DFT results

methylated amorphous SiO2 (a model of SiOCH), with 2.8 Si-CH3 and 1.4 OH per nm², carrying the product of O-H* + Ru(dmbd)(CO)3 → O-Ru(CO)3(dmbd·H)*, reaction Ru(CO)3(dmbd·H)* + H2 → Ru(CO)2(dmbd·H)(H2)* + CO, 1.45 nm² cell, gas at 10 Pa by transition-state theory on ωB97M-V//r²SCAN+rVV10 (remark: not checked against measurements; one patch of a glass that a learned potential made; the ligand could probably leave far faster unaided; the saddle may be that of another motion; the slab may have a lower form; with estimated vibrations) -> log10 of the net rate per site in s⁻¹, ignoring competing reactions (150 °C) -11.1, log10 of the net rate per site in s⁻¹, ignoring competing reactions (250 °C) -8.2, log10 of the net rate per site in s⁻¹, ignoring competing reactions (350 °C) -6.3, log10 of the net rate per site in s⁻¹, ignoring competing reactions (450 °C) -4.9
amorphous Si3N4 with 4.3 NH2 and 4.3 NH per nm², reaction N-H* + Hf(OtBu)4 → N-Hf(OtBu)3* + tBuOH (Hf(OtBu)4 = tetrakis(tert-butoxo)hafnium) at a full inhibitor layer of acetylacetone (enol) (bound by Hacac + NH2* → C5H7O2* + NH3; 3.4 per nm²), 1.16 nm² cell, gas at 10 Pa by transition-state theory on rev-vdW-DF2//r²SCAN+rVV10 (remark: not checked against measurements; crowded by its periodic images; from a constrained structure, not a true saddle; its edge-sharing tetrahedra may be unusually reactive; one patch of a glass that a learned potential made; other bonds change too; the final products' energy is unknown; the slab has a lower form; with estimated vibrations) -> log10 of the net rate per site in s⁻¹, ignoring competing reactions (150 °C) -95.4, log10 of the net rate per site in s⁻¹, ignoring competing reactions (250 °C) -78.5, log10 of the net rate per site in s⁻¹, ignoring competing reactions (350 °C) -67.0
bare ruthenium(0001), reaction HfCp2Me2 → C12H15Hf* + H* (by C-H scission; HfCp2Me2 = bis(cyclopentadienyl)dimethylhafnium) at a full inhibitor layer of pyridine (bound by pyridine → pyridine*; 2.5 per nm²), 1.57 nm² cell, gas at 10 Pa by transition-state theory on optB88-vdW//r²SCAN+rVV10 (remark: not checked against measurements; assumes that the H is carried off; the inhibitors move aside, over an unknown barrier; with estimated vibrations) -> log10 of the net rate per site in s⁻¹, ignoring competing reactions (150 °C) -13.1, log10 of the net rate per site in s⁻¹, ignoring competing reactions (250 °C) -11.3, log10 of the net rate per site in s⁻¹, ignoring competing reactions (350 °C) -10.0
a-Al2O3 (7.2 OH/nm²), reaction acetone → C3H5O* + H* (as an enolate), 1.11 nm² cell, gas at 10 Pa by transition-state theory on rev-vdW-DF2//r²SCAN+rVV10 (remark: this method missed its lab check on sticking probabilities; a lower path may exist; includes a surface proton's move; one patch of a glass that a learned potential made; other bonds change too; the product can fall back, so it assumes a further step that takes 1 s; the slab has a lower form; with estimated vibrations) -> log10 of the net rate per site in s⁻¹, ignoring competing reactions (150 °C) -9.9, log10 of the net rate per site in s⁻¹, ignoring competing reactions (250 °C) -10.9, log10 of the net rate per site in s⁻¹, ignoring competing reactions (350 °C) -11.6, log10 of the net rate per site in s⁻¹, ignoring competing reactions (450 °C) -12.1
bare tungsten(110), reaction Mo(MeCp)(CO)2(NO) → O* + C8H7MoNO2* (Mo(MeCp)(CO)2(NO) = dicarbonyl(methylcyclopentadienyl)(nitrosyl)molybdenum), 1.13 nm² cell, gas at 10 Pa by transition-state theory on optB88-vdW//r²SCAN+rVV10 (remark: r2SCAN+rVV10 missed its lab check on sticking probabilities; an upper limit; no saddle was found; the adsorbed molecule has a nearly broken bond) -> log10 of the net rate per site in s⁻¹, ignoring competing reactions (150 °C) 4.2, log10 of the net rate per site in s⁻¹, ignoring competing reactions (250 °C) 4.2, log10 of the net rate per site in s⁻¹, ignoring competing reactions (350 °C) 4.1, log10 of the net rate per site in s⁻¹, ignoring competing reactions (450 °C) 4.1
a-HfO2 (6.7 OH/nm²), reaction Hf(NMe2)4 → HfC8H24N4(H)* (in which the surface's O-H bond parts, with what it took from the surface in brackets; Hf(NMe2)4 = tetrakis(dimethylamido)hafnium) at a full inhibitor layer of butanethiol (bound by BuSH + OH* → C4H9S* + H2O; 3.3 per nm²), less one molecule per cell,, 1.19 nm² cell, gas at 10 Pa by transition-state theory on optB88-vdW//r²SCAN+rVV10 (remark: not checked against measurements; from a constrained structure, not a true saddle; one patch of a glass that a learned potential made; the product can fall back, so it assumes a further step that takes 1 s; with estimated vibrations) -> log10 of the net rate per site in s⁻¹, ignoring competing reactions (150 °C) 3.2, log10 of the net rate per site in s⁻¹, ignoring competing reactions (250 °C) -1.4, log10 of the net rate per site in s⁻¹, ignoring competing reactions (350 °C) -4.5